First-principles data

* gaseous CoHCl2⁻, quartet, anion of: dichlorohydridocobalt: ωB97X-D3(BJ) zero-point energy 0.194 eV
* gaseous TeO2F2, name: difluorodioxotellurium: ωB97X-D3(BJ) zero-point energy 0.277 eV, lowest harmonic frequency 209 cm-1, maximum harmonic wavenumber ν̃_max 960 cm-1
* gaseous SiMe3(OPh), name: trimethyl(phenoxy)silane: ωB97X-D3(BJ) zero-point energy 5.658 eV
* gaseous SnMe(NH2)3, name: triamido(methyl)tin: ωB97X-D3(BJ) zero-point energy 3.046 eV